## tetragonal TiMnTe$_{8}$ [#89]
r²SCAN results
remark: doubtful
K$_{0}$: 26 GPa